{"formula": "aluminum nitride", "sg": "P-6m2", "case": "sheet, 3-layer", "expt.": "AlN (wurtzite, P63mc): electron affinity 1.9 eV (298 K)", "xc": "rVV10", "electron affinity [eV]": 2.91}
{"formula": "germanium disulfide", "sg": "P4_2/nmc", "case": "sheet, 4-layer", "xc": "r²SCAN+D3(BJ)", "electron affinity [eV]": 4.31}
{"formula": "P", "case": "sheet", "xc": "LDA", "electron affinity [eV]": 4.62}
{"formula": "BiSb3SeTe5", "case": "neutral Te monovacancy (V_Te) (site 2 of 5) in a sheet, 20-atom host supercell", "xc": "PBE", "remark": "doubtful", "electron affinity [eV]": 4.33}
{"formula": "LiCl", "case": "(110) film, about 7 Å thick, with Cu for the outermost Li", "xc": "PBE", "electron affinity [eV]": 4.10}
{"formula": "AlInO3 (11-20) surface", "sg": "R3c", "case": "7.7 Å thick layer", "xc": "PBEsol", "electron affinity [eV]": 4.84}
{"formula": "CsNC (010) surface", "sg": "Amm2", "case": "14.4 Å thick layer", "xc": "r²SCAN", "electron affinity [eV]": 1.16}
{"formula": "zinc-blende SiGe", "sg": "F-43m", "case": "(110) surface, 4.0 Å film, hydrogen-capped", "xc": "LDA", "electron affinity [eV]": 2.72}
{"formula": "wurtzite magnesium selenide (11-20) surface", "case": "4.2 Å thick layer", "xc": "PW91", "electron affinity [eV]": 2.98}
{"formula": "HgTe", "sg": "F-43m", "case": "(110) surface, 11.8 Å film", "expt.": "HgTe (F-43m): electron affinity 5.5 eV", "xc": "r²SCAN", "electron affinity [eV]": 4.56}
{"formula": "PbZnSeTe", "sg": "R3m", "case": "sheet, layer number N = 1", "xc": "PBE+D3(BJ)", "remark": "doubtful", "electron affinity [eV]": 4.31}
{"formula": "CdGeI6", "sg": "P312", "case": "sheet, layer number N = 1", "xc": "PBE+D3(BJ)", "electron affinity [eV]": 5.71}